Simulation summary

Calculations on YTeO3(NO3) (Cmce) with HSE yield a computed band-gap energy of 4.21 eV.

Calculations on orthorhombic BaCdSiSe4 (Ama2) with r2SCAN+rVV10 shifted to the HSE06 gap yield a long-wavelength refractive index of 2.34, a high-frequency dielectric constant ε_∞ of 5.47, an index of refraction at 589 nm of 2.46, a Δn(λ → ∞) of 0.130, a birefringence at 589 nm of 0.157 and a V_d of 14.